Computed values

Rb$_{2}$Mg$_{2}$SbBi (No. 99)
functional: vdW-DF
formation enthalpy: -0.64 eV/atom

Sn$_{3}$Zn$_{3}$Te$_{5}$Se (No. 8)
functional: SCAN
remark: doubtful: it includes the strain energy of another functional's geometry
formation enthalpy: -0.29 eV/atom

ordered KAl$_{0.5}$In$_{0.5}$Te$_{2}$ (No. 121)
functional: PBEsol
formation enthalpy: -0.71 eV/atom

RbYTe$_{2}$ (No. 194)
functional: LDA
formation enthalpy: -1.42 eV/atom